Calculated properties

HSE06-D3(BJ)//r2SCAN+rVV10 gives the etch step (*Si)2(*SiH)Si(OH) + HBr(g) → (*Si)2SiBr(OH) + *SiH2 (HBr breaking the Si-Si dimer bond) on Si(100)-(2×1) with one OH and one H on each dimer, all OH on the same side of the dimer row (1.18 nm² surface cell) (remark: not checked against measurements; a proton is already shared or passed in the adsorbed state; the surface is metastable, as it has a lower form) an energy of adsorption before the reaction step (negative if bound) of -0.51 eV.

ωB97M-V//r2SCAN+rVV10 gives the reaction Ge-H* + SiH2(NEt2)2 → Ge-NEt2* + SiH3(NEt2) (ligand's swap with surface hydrogen) on H-terminated Ge(100)-(2×1) with one H per dimer atom (1.28 nm² surface cell) (remark: not checked against measurements) an energy of adsorption before reaction, with negative values for bound states of -0.78 eV, a reaction energy from separated reactants to separated products of 0.50 eV, an energy change from separated reactants to products still adsorbed on the surface of -0.09 eV and an energy cost of desorbing the gaseous product from the surface of 0.60 eV.

rev-vdW-DF2//r2SCAN+rVV10 predicts that the reaction O-AlEt2* + N2H4 → O-AlEt(NHNH2)* + C2H6 (co-reactant's ligand exchange; following O-H* + AlEt3 → O-AlEt2* + C2H6; the grafted Al is bonded to one O and one OH of the surface) on α-cristobalite SiO2(101) surface with 4.9 single silanol groups/nm² (1.63 nm² supercell) (remark: not checked against measurements; includes a rearrangement of the surface) has an energy change on reactant adsorption (adsorbed minus separated) of -1.12 eV.

RPBE//r2SCAN+rVV10 predicts that the reaction In(CH3)3(g) → In(CH3)2* + CH3* (dissociative adsorption; In(CH3)2 goes to the N atom and CH3 to the Al atom) at two top atoms that face each other across a trough (bare Al and bare N) on clean (10-10)-oriented AlN surface (1.23 nm² surface cell) (remark: not checked against measurements) has an energy of adsorption before reaction, with negative values for bound states of -0.79 eV and a ΔE_rxn from the separated reactants to the product of -1.01 eV.